Computed values

Within r2SCAN meta-GGA, a (112̄0) slab of Co₂NiCu in P3m1 (7.4-Å-thick slab) is found to have a total magnetic moment per atom of 1.10 μ_B/atom.
Within r2SCAN meta-GGA, Mn₃Fe₄Co in Pmm2 (remark: doubtful: the cell isn't fully relaxed) is found to have a total magnetic moment per atom of 2.92 μ_B/atom.
A (10-10) film of Sc₂Co₃Al (~9 Å thick, indexed on the ordered crystal's axes, outermost Co replaced by Ni) was studied in DFT (PBEsol), where its total magnetic moment per atom equals 0.05 μ_B/atom.
ZrCrAlC in P6̄m2 was studied in DFT (PBEsol), where its total magnetic moment per atom equals 0.31 μ_B/atom.
VAu5 in P2/m was studied in HSE06 hybrid DFT, where its total magnetic moment per atom equals 0.48 μ_B/atom.
Mn3Fe6CoNi5 in Cm was studied in r2SCAN meta-GGA, where its total magnetic moment per atom equals 2.16 μ_B/atom.
FeCo4Pd6Cu in Pmm2 was studied in r2SCAN+rVV10, where its total magnetic moment per atom equals 1.12 μ_B/atom.
Within r2SCAN meta-GGA, a (110) slab of VCo₈ in I4/mmm (15.7-Å-thick slab) (remark: doubtful) is found to have a total magnetic moment per atom of 1.33 μ_B/atom.
ZrTiCuAu₃ in Imm2 was studied in DFT (PBEsol), where its total magnetic moment per atom equals 0.11 μ_B/atom.
A (010) slab of YScMn₂CSi₂ in Cm (9.2-Å-thick slab) was studied in r2SCAN meta-GGA, where its total magnetic moment per atom equals 0.68 μ_B/atom.
Within r2SCAN meta-GGA, the (100) surface of EuPdGe3 in I4mm (8.9 Å film) is found to have a total magnetic moment per atom of 1.37 μ_B/atom.
Mn2CoO6 in P-31m was studied in r2SCAN+D3(BJ), where its total magnetic moment per atom equals 0.78 μ_B/atom.
Within HISS, the (100) surface of CrSnO4 in I-4m2 (7.6 Å film) is found to have a total magnetic moment per atom of 0.33 μ_B/atom.
Within rVV10, Mg2VI6 in P-31m is found to have a total magnetic moment per atom of 0.33 μ_B/atom.
A (101̄1) slab of RhCo₄ in R3̄m (4.4-Å-thick slab) was studied in optB88-vdW, where its total magnetic moment per atom equals 1.56 μ_B/atom.
Within DFT (PBEsol), the (11-20) surface of LaNiO6I in P312 (7.8 Å film) is found to have a total magnetic moment per atom of 0.07 μ_B/atom.
Within r2SCAN meta-GGA, the (110) surface of Mn5ZnGa4 in P4/mmm (7.6 Å film) is found to have a total magnetic moment per atom of 1.81 μ_B/atom.
A (110) film of FeCo₅Al₄ (thickness ≈ 8 Å) was studied in vdW-DF2, where its total magnetic moment per atom equals 0.48 μ_B/atom.
A (001) film of Mn₄Al₃ (parent-cubic {100} orientation, thickness of about 10 Å, with replacement of the outermost aluminum by gallium) was studied in DFT-LDA, where its total magnetic moment per atom equals 0.00 μ_B/atom.
CrMnRu₂ in C2/m was studied in r2SCAN meta-GGA, where its total magnetic moment per atom equals 1.31 μ_B/atom.
Within DFT-LDA, the (001) surface of Ba2CoN2 in I4/mmm (6.3 Å film) is found to have a total magnetic moment per atom of 0.20 μ_B/atom.
A (100) slab of NpAs₂ in P4/nmm (7.8-Å-thick slab) was studied in PBEsol+SOC, where its total magnetic moment per atom equals 0.88 μ_B/atom.
Within HSE06 hybrid DFT, the (110) surface of MnNi2Ga3 in P4/mmm (5.8 Å film) is found to have a total magnetic moment per atom of 0.66 μ_B/atom.
Within r2SCAN meta-GGA, a (001) slab of FePt₃Ga in C2/c (8.7-Å-thick slab) is found to have a total magnetic moment per atom of 0.77 μ_B/atom.